Computed values

When Al on Si's site next to interstitial H in Si2N2O in Cmc21 (charge 0, C1 symmetry, local vibrational mode: the highest of 2, mainly a stretch of N-H) is calculated with r²SCAN, the change in harmonic wavenumber upon deuteration at the defect's H site is -892.8 1/cm, the ratio of harmonic wavenumbers before and after replacing the H atom in the defect with deuterium is 1.371 and the harmonic wavenumber shift Δν for ¹⁵N-for-¹⁴N substitution at one nitrogen atom 1.03 Å from the defect's hydrogen is -6.9 1/cm.